Task: estimate the G0W0@ωB97X-D3(BJ)//ωB97X-D3(BJ) result for gaseous GaCl3(C2H4) (name: trichloro(ethylene)gallium) (remark: not checked against measurements).
Answer: electron binding energy of occupied level 14, numbered downward from the highest with degenerate levels taken together 27.8 eV

Task: estimate the G0W0@ωB97X-D3(BJ)//ωB97X-D3(BJ) result for gaseous InMe2(CH2SiMe3) (name: dimethyl(trimethylsilylmethyl)indium) (remark: not checked against measurements).
Answer: electron binding energy of occupied level 14, numbered downward from the highest with degenerate levels taken together 23.1 eV, electron binding energy of occupied level 15, numbered downward from the highest with degenerate levels taken together 23.6 eV, electron binding energy of occupied level 16, numbered downward from the highest with degenerate levels taken together 23.6 eV and electron binding energy of occupied level 17, numbered downward from the highest with degenerate levels taken together 23.7 eV

Task: estimate the G0W0@ωB97X-D3(BJ)//ωB97X-D3(BJ) result for gaseous TeH(NHtBu) (name: (tert-butylamido)hydridotellurium) (remark: not checked against measurements).
Answer: electron binding energy of occupied level 14, numbered downward from the highest with degenerate levels taken together 22.4 eV, electron binding energy of occupied level 15, numbered downward from the highest with degenerate levels taken together 24.3 eV and electron binding energy of occupied level 16, numbered downward from the highest with degenerate levels taken together 27.5 eV

Q: What does G0W0@ωB97X-D3(BJ)//ωB97X-D3(BJ) give for gaseous AlPhCl2 (name: dichloro(phenyl)aluminium) (remark: not checked against measurements)?
A: The electron binding energy of occupied level 14, numbered downward from the highest with degenerate levels taken together is 15.8 eV, the electron binding energy of occupied level 15, numbered downward from the highest with degenerate levels taken together is 17.5 eV, the electron binding energy of occupied level 16, numbered downward from the highest with degenerate levels taken together is 19.7 eV, the electron binding energy of occupied level 17, numbered downward from the highest with degenerate levels taken together is 23.7 eV, the electron binding energy of occupied level 18, numbered downward from the highest with degenerate levels taken together is 25.0 eV and the electron binding energy of occupied level 19, numbered downward from the highest with degenerate levels taken together is 26.6 eV.

Q: What does G0W0@ωB97X-D3(BJ)//ωB97X-D3(BJ) give for gaseous GaCpMe2 (name: (cyclopentadienyl)dimethylgallium) (remark: not checked against measurements)?
A: The electron binding energy of occupied level 14, numbered downward from the highest with degenerate levels taken together is 26.6 eV.

Q: What does G0W0@ωB97X-D3(BJ)//ωB97X-D3(BJ) give for gaseous SbH(NEtMe)2 (name: bis(ethylmethylamido)hydridoantimony) (remark: not checked against measurements)?
A: The electron binding energy of occupied level 14, numbered downward from the highest with degenerate levels taken together is 17.8 eV, the electron binding energy of occupied level 15, numbered downward from the highest with degenerate levels taken together is 19.2 eV, the electron binding energy of occupied level 16, numbered downward from the highest with degenerate levels taken together is 19.7 eV, the electron binding energy of occupied level 17, numbered downward from the highest with degenerate levels taken together is 21.7 eV, the electron binding energy of occupied level 18, numbered downward from the highest with degenerate levels taken together is 23.8 eV and the electron binding energy of occupied level 19, numbered downward from the highest with degenerate levels taken together is 27.3 eV.

Q: What does G0W0@ωB97X-D3(BJ)//ωB97X-D3(BJ) give for gaseous Si(GeH3)(OMe)3 (name: (germyl)trimethoxysilane) (remark: not checked against measurements)?
A: The electron binding energy of occupied level 14, numbered downward from the highest with degenerate levels taken together is 22.5 eV, the electron binding energy of occupied level 15, numbered downward from the highest with degenerate levels taken together is 22.9 eV, the electron binding energy of occupied level 16, numbered downward from the highest with degenerate levels taken together is 31.0 eV and the electron binding energy of occupied level 17, numbered downward from the highest with degenerate levels taken together is 31.8 eV.